Calculated properties

LiPa8S17 [C2/m] | r²SCAN | closest Li–S contact distance 2.39 Å | closest Pa–S contact distance 2.70 Å
BaIn2Sn9 [R-3m] | r²SCAN | optical absorption per unit volume of a small spherical particle in water between 400 and 700 nm 8.5 μm²/μm³ | optical absorption per unit volume of a small spherical particle in water between 700 and 1350 nm 2.5 μm²/μm³
SnGe2As3 [C2/m] | r2SCAN+rVV10 | elastic modulus c46 14.2 GPa
ordered Mg0.5Zn0.5Ga3 [P4/mmm] | r²SCAN | color coordinate L* 97 | a* coordinate in CIELAB color space 0.00 | b* 0.00 | colour coordinate C* (CIELAB) 0.00
CaCm(PO4)2 [P-1] | r²SCAN | number of 2p electrons per oxygen atom in filled states 5.0 | mean energy of the filled oxygen 2p states measured from the Fermi level -2.73 eV
Bi3PoCl7 [P3m1] | r2SCAN+rVV10 shifted to the HSE06 gap | E_onset (direct absorption, α = 1/μm) 3.26 eV | calculated absorption onset relative to the band gap 0.37 eV | E_onset (direct absorption, α = 10/μm) 3.35 eV | direct-transition absorption coefficient α(589 nm) 0.00 per μm | photovoltaic efficiency limit of a 0.5 μm film from direct optical transitions 2.2 %
Li3CaFeN3 [R-3] | r²SCAN | E_form -0.6 eV/atom
Cd2AsCl [Pmma] | r2SCAN+rVV10 | electron DOS mass mde 0.17 mₑ | effective density of states for electrons at T = 300 K 1.8e+18 cm⁻³ | ΔE to next CB 1.29 eV | effective mass of holes 0.58 mₑ | mdh* 1.0 mₑ | Nv at 300 K 2.7e+19 cm⁻³
Cs2CeCl4F2 [C2/m] | r2SCAN+rVV10 shifted to the HSE06 gap | E_onset (direct absorption, α = 1/μm) 3.59 eV | calculated absorption onset relative to the band gap 0.19 eV | E_onset (direct absorption, α = 10/μm) 3.65 eV | direct-transition absorption coefficient α(589 nm) 0.00 per μm | photovoltaic efficiency limit of a 0.5 μm film from direct optical transitions 1.0 %
Fe2ZrO5 [Cmcm] | r2SCAN+U | rigidity modulus 64.8 GPa | elastic modulus (E) 172 GPa | Poisson's ratio ν 0.33 | calculated density 4.73 g/cm³ | B 168 GPa | universal anisotropy 0.53
Ta2MoCo [Fm-3m] | r²SCAN | intensity reflection coefficient at 450 nm 58 % | intensity reflection coefficient at 550 nm 58 % | intensity reflection coefficient at 633 nm 58 % | intensity reflection coefficient at 650 nm 57 %
Mn3Ni4Ge4 [Immm] | r²SCAN | m(Ni) 0.11 Bohr magnetons
CaBe(PO4)F [P21/c] | r²SCAN | electron DOS mass mde 0.63 mₑ | effective density of states for electrons at T = 300 K 1.2e+19 cm⁻³ | ΔE to next CB 0.51 eV | effective mass of holes 10 mₑ | mdh* 10 mₑ | Nv at 300 K 8.2e+20 cm⁻³
ScHfInAl [P4mm] | r²SCAN | plasma frequency 4.06 eV | rms Fermi velocity ⟨v_F²⟩^(1/2) 4.38 ×10⁵ m/s | product of electrical resistivity ρ and carrier mean free path λ 14.3 ×10⁻¹⁶ Ω m² | ħω_p,min 2.81 eV | largest intraband plasma frequency 4.56 eV | product of resistivity and electron mean free path along the most favourable axis 11.7 ×10⁻¹⁶ Ω m²
Zr4AlC3 [P6_3/mmc] | r²SCAN | bulk modulus 163 GPa
AgRu3O12 [R3c] | r²SCAN | site-averaged Ru spin moment (incl. induced contributions) 0.33 Bohr magnetons
AuInSn [P-1] | r²SCAN | mean atoms-in-molecules (AIM) charge on Au -0.89 e | mean atoms-in-molecules (AIM) charge on In 0.53 e | mean atoms-in-molecules (AIM) charge on Sn 0.36 e
Na3PmTb2Te6 [C2/m] | r2SCAN+rVV10 | electron effective mass along [010] 0.39 mₑ | me* along a 0.39 mₑ | conduction-band effective mass normal to the (001) plane 0.60 mₑ
SrFePtO6 [P312] | r²SCAN | EFG Vzz (O) -8.39 ×10²¹ V/m² | quadrupole asymmetry parameter for oxygen 0.86 | absolute value of the nuclear quadrupole coupling constant of oxygen 5.19 MHz | frequency of the uppermost O NQR line 1.40 MHz
Sc5Pt2As [I4/mcm] | r²SCAN | unscreened Drude ħω_p 1.86 eV | minimum unscreened ħω_p over polarizations 1.65 eV | lowest bulk plasmon energy 13.44 eV | LSPR quality factor −ε′/ε″ (λ = 633 nm) 0.18 | opaque-surface solar absorptance α_sol 48 % | T_vis of a 10 nm film 38 %
Cu5RhBr12 [C2/m] | r2SCAN+U+rVV10 | Cu 3d projected DOS at the Fermi level (states/eV per Cu atom) 0.36 | Rh 4d projected DOS at the Fermi level (states/eV per Rh atom) 0.10 | Br 4p projected DOS at the Fermi level (states/eV per Br atom) 0.14
RuPd4 [I4/m] | r²SCAN | E_form 0.1 eV/atom
FrRbI2 [R-3m] | r2SCAN shifted to the HSE06 gap+SOC | E_onset (direct absorption, α = 1/μm) 4.40 eV | calculated absorption onset relative to the band gap 0.03 eV | E_onset (direct absorption, α = 10/μm) 5.24 eV | direct-transition absorption coefficient α(589 nm) 0.00 per μm | photovoltaic efficiency limit of a 0.5 μm film from direct optical transitions 0.0 %
Tl3CuMn2Cl8 [P-3m1] | r2SCAN+U+rVV10 | mean Bader basin volume V_Bader of Tl 31.7 Å3 | mean Bader basin volume V_Bader of Cu 12.0 Å3 | mean Bader basin volume V_Bader of Mn 13.6 Å3 | mean Bader basin volume V_Bader of Cl 30.2 Å3
Cs5NaCl6 [C2/m] | r2SCAN+SOC | r2SCAN+SOC band gap 5.34 eV
WB4 [P63/mmc] | r²SCAN | Im ε_inter at ħω = 3 eV 8.6 | Im ε_inter at ħω = 5 eV 11
LaAg2MnCl8 [P-1] | r2SCAN+U+rVV10 | Nv at 300 K 1.2e+20 cm⁻³ | energy offset ΔE to the next same-spin valence band 0.02 eV | energy separation between the spin-up and spin-down valence-band maxima 0.06 eV
Ba2NiPt3Sb4 [P-4m2] | r²SCAN | intensity reflection coefficient at 450 nm 38 % | intensity reflection coefficient at 550 nm 43 % | intensity reflection coefficient at 633 nm 49 % | intensity reflection coefficient at 650 nm 49 %
TaRuS4 [Pmn21] | r2SCAN+rVV10 | ρλ along the worst axis 290 ×10⁻¹⁶ Ω m²
NiMn2Se4 [Fd-3m] | HSE | calculated band gap Eg 0.0 eV
Ni2ZnGa [P4/mmm] | r²SCAN | intensity reflection coefficient at 450 nm 39 % | intensity reflection coefficient at 550 nm 48 % | intensity reflection coefficient at 633 nm 54 % | intensity reflection coefficient at 650 nm 56 %
Sr2HTeF [I-4m2] | r²SCAN | me* 0.65 mₑ